{"formula": "Sr2LaAu2", "sg": "P4/mbm", "xc": "DFT-r2SCAN", "unscreened plasma energy of free electrons [eV]": 2.65, "lowest plasmon [eV]": 8.52, "plasmonic quality −ε1/ε2 at 633 nm": 0.55, "sunlight absorbed by an opaque piece [%]": 38, "daylight through a 10 nm film [%]": 38, "width of hyperbolic range [eV]": 0.00}
{"formula": "La5NiGe3", "sg": "P6_3/mcm", "xc": "DFT-r2SCAN", "unscreened plasma energy of free electrons [eV]": 1.84, "least unscreened plasma energy over polarisations [eV]": 1.54, "lowest plasmon [eV]": 8.98, "sunlight absorbed by an opaque piece [%]": 48, "daylight through a 10 nm film [%]": 24, "width of hyperbolic range [eV]": 0.00}
{"formula": "Y4IrPd3", "sg": "Pmm2", "xc": "DFT-r2SCAN", "unscreened plasma energy of free electrons [eV]": 4.19, "least unscreened plasma energy over polarisations [eV]": 3.02, "lowest plasmon [eV]": 11.36, "plasmonic quality −ε1/ε2 at 633 nm": 0.04, "sunlight absorbed by an opaque piece [%]": 44, "daylight through a 10 nm film [%]": 28}
{"formula": "Cr2Mn2Fe2GeSi", "sg": "P-4m2", "xc": "DFT-r2SCAN", "unscreened plasma energy of free electrons [eV]": 2.95, "least unscreened plasma energy over polarisations [eV]": 2.57, "lowest plasmon [eV]": 17.95, "plasmonic quality −ε1/ε2 at 633 nm": 0.05, "sunlight absorbed by an opaque piece [%]": 43, "daylight through a 10 nm film [%]": 19}
{"formula": "Y3Au2Zn", "sg": "P4/mmm", "xc": "DFT-r2SCAN", "unscreened plasma energy of free electrons [eV]": 4.44, "least unscreened plasma energy over polarisations [eV]": 4.25, "lowest plasmon [eV]": 12.32, "plasmonic quality −ε1/ε2 at 633 nm": 0.21, "sunlight absorbed by an opaque piece [%]": 41, "daylight through a 10 nm film [%]": 39}
{"formula": "Y2MgGa2", "sg": "P4/mbm", "xc": "DFT-r2SCAN", "unscreened plasma energy of free electrons [eV]": 3.24, "least unscreened plasma energy over polarisations [eV]": 2.88, "lowest plasmon [eV]": 13.30, "sunlight absorbed by an opaque piece [%]": 45, "daylight through a 10 nm film [%]": 30, "width of hyperbolic range [eV]": 0.00}
{"formula": "Hf2WMn3", "sg": "R-3m", "xc": "DFT-r2SCAN", "unscreened plasma energy of free electrons [eV]": 3.66, "least unscreened plasma energy over polarisations [eV]": 3.26, "lowest plasmon [eV]": 9.85, "sunlight absorbed by an opaque piece [%]": 42, "daylight through a 10 nm film [%]": 14, "width of hyperbolic range [eV]": 0.00}
{"formula": "La6RuRhPt2", "sg": "R3", "xc": "DFT-r2SCAN", "unscreened plasma energy of free electrons [eV]": 2.26, "lowest plasmon [eV]": 10.62, "plasmonic quality −ε1/ε2 at 633 nm": 0.00, "sunlight absorbed by an opaque piece [%]": 46, "daylight through a 10 nm film [%]": 28, "width of hyperbolic range [eV]": 0.00}